{"formula": "Cr3Sb5O16", "sg": "C2/c", "case": "(100) surface plane", "xc": "r2SCAN+U", "adsorption energy (E_ads) of H2O [eV]": -0.68}
{"formula": "LaRu2Si2", "sg": "I4/mmm", "xc": "r2SCAN, from the Fermi surface", "average Drude plasma frequency [eV]": 4.19}
{"formula": "Cu2ThTi2O7", "sg": "Pnnm", "case": "(111) surface plane", "xc": "r²SCAN", "specific surface energy [J m-2]": 1.06}
{"formula": "Al3RhS6", "sg": "R3", "xc": "rev-vdW-DF2", "magnetization M [μB/atom]": 0.00}
{"formula": "Ba10V6O25", "sg": "P-6", "case": "(0001) surface plane", "xc": "r2SCAN+rVV10", "specific surface energy [J m-2]": 0.66}
{"formula": "Zr2Si2Te3S4", "sg": "P-1", "xc": "HSE", "theoretical Eg [eV]": 0.49}
{"formula": "Na2Sn2W3O12", "sg": "I2_13", "xc": "HSE", "theoretical Eg [eV]": 4.10}
{"formula": "ZnTaNbO6", "sg": "Cm", "case": "(010) surface plane", "xc": "r²SCAN", "remark": "on (010), next to O and Ta", "dissociative adsorption barrier of gas-phase H2 (r2SCAN) [eV]": 0.11, "r²SCAN barrier height ΔE‡ for dissociating adsorbed H2 [eV]": 0.31, "energy of the H2 dissociation transition state with the r2SCAN functional [eV]": 0.11}